Simulation summary

realgar (As4S4) (space group P21/c) by r2SCAN+rVV10 => density 3.55 g cm⁻³, energy relative to competing phases 24 meV per atom, cohesive energy (E<sub>coh</sub>) 3.21 eV per atom; vs experiment: density 3.5 g/cm³ (α, 298 K)
AcRaS<sub>2</sub> (space group I4<sub>1</sub>/amd, tetragonal) by r2SCAN meta-GGA => density 6.77 g cm⁻³, energy relative to competing phases 63 meV per atom, cohesive energy (E<sub>coh</sub>) 4.94 eV per atom, density of states at the Fermi level 0.39 per eV per atom
Ca3Au2O4 (space group C2/m) by r2SCAN meta-GGA => density 6.98 g cm⁻³, energy relative to competing phases 100 meV per atom, cohesive energy (E<sub>coh</sub>) 4.83 eV per atom
Cu3VTe3Se (space group R3m) by r2SCAN+rVV10 => density 6.07 g cm⁻³, energy relative to competing phases 2 meV per atom, cohesive energy (E<sub>coh</sub>) 3.79 eV per atom
N<sub>20</sub>Na<sub>5</sub>Ta<sub>12</sub> (space group C2/m, monoclinic) by r2SCAN meta-GGA => density 9.74 g cm⁻³, energy relative to competing phases 69 meV per atom, cohesive energy (E<sub>coh</sub>) 6.45 eV per atom, density of states at the Fermi level 0.18 per eV per atom
Ag<sub>2</sub>BaGeS<sub>4</sub> (space group I-42m, tetragonal) by r2SCAN+rVV10 => density 4.95 g cm⁻³, energy relative to competing phases -31 meV per atom, cohesive energy (E<sub>coh</sub>) 4.05 eV per atom; vs experiment: density 4.93 g/cm³ (tetragonal, calculated from X-ray cell)
wurtzite-derived zinc silicon nitride by r2SCAN+rVV10 => density 4.93 g cm⁻³, energy relative to competing phases -213 meV per atom, cohesive energy (E<sub>coh</sub>) 5.04 eV per atom
Zr2TiVN4 (space group R-3m) by r2SCAN meta-GGA => density 6.50 g cm⁻³, cohesive energy (E<sub>coh</sub>) 6.72 eV per atom, density of states at the Fermi level 0.285 per eV per atom
BeCo<sub>3</sub>Hf<sub>2</sub> (space group R-3m, rhombohedral) by r2SCAN meta-GGA => density 11.34 g cm⁻³, energy relative to competing phases 126 meV per atom, cohesive energy (E<sub>coh</sub>) 5.38 eV per atom, density of states at the Fermi level 0.69 per eV per atom
Ba<sub>2</sub>O<sub>8</sub>ReV (space group I-4, tetragonal) by r2SCAN meta-GGA => density 5.47 g cm⁻³, energy relative to competing phases 42 meV per atom, cohesive energy (E<sub>coh</sub>) 5.92 eV per atom
C<sub>16</sub>Hf<sub>20</sub>InSb<sub>8</sub> (space group P-3m1, trigonal) by r2SCAN+rVV10 => density 10.48 g cm⁻³, cohesive energy (E<sub>coh</sub>) 7.18 eV per atom, density of states at the Fermi level 0.157 per eV per atom
Cl<sub>2</sub>Cs<sub>2</sub>K<sub>2</sub>PdTe<sub>2</sub> (space group Pbam, orthorhombic) by r2SCAN+rVV10 => density 4.36 g cm⁻³, energy relative to competing phases 20 meV per atom, cohesive energy (E<sub>coh</sub>) 3.26 eV per atom
NiO<sub>3</sub>Pt (space group P2<sub>1</sub>/c, monoclinic) by r2SCAN+U => density 9.88 g cm⁻³, energy relative to competing phases 33 meV per atom
C<sub>2</sub>Co<sub>3</sub>Fe (space group Pm, monoclinic) by r2SCAN meta-GGA => density 7.71 g cm⁻³, energy relative to competing phases 319 meV per atom, cohesive energy (E<sub>coh</sub>) 5.43 eV per atom, density of states at the Fermi level 0.58 per eV per atom
monoclinic cobalt diantimonide by r2SCAN meta-GGA => density 8.33 g cm⁻³, energy relative to competing phases 42 meV per atom, cohesive energy (E<sub>coh</sub>) 3.36 eV per atom, density of states at the Fermi level 0.18 per eV per atom; vs experiment: density 8.37 g/cm³ (arsenopyrite, 298 K)
C<sub>5</sub>NbTa<sub>4</sub> (space group P6<sub>3</sub>/mmc, hexagonal) by r2SCAN meta-GGA => density 13.08 g cm⁻³, energy relative to competing phases 7 meV per atom, cohesive energy (E<sub>coh</sub>) 8.31 eV per atom, density of states at the Fermi level 0.35 per eV per atom
W2SiSe6 (space group Aem2) by r2SCAN meta-GGA => density 5.80 g cm⁻³, energy relative to competing phases 15 meV per atom, cohesive energy (E<sub>coh</sub>) 4.54 eV per atom
FeHfSb (space group F-43m, cubic) by r2SCAN meta-GGA => density 10.30 g cm⁻³, energy relative to competing phases 82 meV per atom, cohesive energy (E<sub>coh</sub>) 4.86 eV per atom, density of states at the Fermi level 0.39 per eV per atom
As<sub>4</sub>CsPd<sub>6</sub>Rh<sub>4</sub>Zn<sub>4</sub> (space group I4/mmm, tetragonal) by r2SCAN+rVV10 => density 8.94 g cm⁻³, energy relative to competing phases 38 meV per atom, cohesive energy (E<sub>coh</sub>) 4.23 eV per atom, density of states at the Fermi level 0.27 per eV per atom
B<sub>7</sub>Cu<sub>3</sub>O<sub>12</sub> (space group F-43c, cubic) by r2SCAN+U => density 3.24 g cm⁻³, energy relative to competing phases 60 meV per atom
AuHgPd<sub>6</sub> (space group C2/m, monoclinic) by r2SCAN meta-GGA => density 13.59 g cm⁻³, energy relative to competing phases -5 meV per atom, cohesive energy (E<sub>coh</sub>) 3.68 eV per atom, density of states at the Fermi level 0.99 per eV per atom
Hf3Pt2CuInGe2 (space group P3m1) by r2SCAN meta-GGA => density 11.91 g cm⁻³, energy relative to competing phases 44 meV per atom, cohesive energy (E<sub>coh</sub>) 5.73 eV per atom
La2ZrV2N6 (space group Ccce) by r2SCAN meta-GGA => density 6.56 g cm⁻³, energy relative to competing phases 59 meV per atom, cohesive energy (E<sub>coh</sub>) 6.20 eV per atom, density of states at the Fermi level 0.38 per eV per atom
B<sub>4</sub>BiCdHf<sub>3</sub> (space group P3m1, trigonal) by r2SCAN meta-GGA => density 11.31 g cm⁻³, cohesive energy (E<sub>coh</sub>) 5.92 eV per atom, density of states at the Fermi level 0.45 per eV per atom
Eu<sub>2</sub>Sr<sub>2</sub>Te<sub>3</sub> (space group R-3m, rhombohedral) by r2SCAN+rVV10 => density 5.33 g cm⁻³, energy relative to competing phases 79 meV per atom, cohesive energy (E<sub>coh</sub>) 3.96 eV per atom, density of states at the Fermi level 0.40 per eV per atom
Ag<sub>2</sub>MgSe<sub>4</sub>Si (space group I-4, tetragonal) by r2SCAN+rVV10 => density 4.90 g cm⁻³, energy relative to competing phases 33 meV per atom, cohesive energy (E<sub>coh</sub>) 3.57 eV per atom
Nb<sub>5</sub>O<sub>12</sub>Sn<sub>2</sub> (space group P-1, triclinic) by r2SCAN meta-GGA => density 5.45 g cm⁻³, energy relative to competing phases 125 meV per atom, cohesive energy (E<sub>coh</sub>) 6.28 eV per atom, density of states at the Fermi level 0.10 per eV per atom
Ag<sub>24</sub>BeCa<sub>7</sub>F<sub>48</sub> (space group Cm, monoclinic) by r2SCAN meta-GGA => density 5.15 g cm⁻³, energy relative to competing phases 70 meV per atom, cohesive energy (E<sub>coh</sub>) 3.66 eV per atom
K<sub>2</sub>Sr<sub>2</sub>Te<sub>3</sub> (space group R-3m, rhombohedral) by vdW-DF-cx => density 3.92 g cm⁻³, energy relative to competing phases 83 meV per atom
AlB2-type NbB2 (space group P6/mmm) by r2SCAN meta-GGA => density 6.87 g cm⁻³, energy relative to competing phases 2 meV per atom, cohesive energy (E<sub>coh</sub>) 7.03 eV per atom, density of states at the Fermi level 0.33 per eV per atom; vs experiment: density 6.97 g/cm³ (hexagonal), cohesive energy 7.05 eV per atom (hexagonal, atomization energy from thermochemical data at 298 K)
Cu<sub>2</sub>O<sub>5</sub>Si<sub>2</sub> (space group C2, monoclinic) by r2SCAN+U+rVV10 => density 3.48 g cm⁻³, energy relative to competing phases 74 meV per atom
Ba<sub>2</sub>O<sub>7</sub>Ta<sub>2</sub> (space group Cmcm, orthorhombic) by r2SCAN+rVV10 => density 7.76 g cm⁻³, energy relative to competing phases 20 meV per atom, cohesive energy (E<sub>coh</sub>) 7.05 eV per atom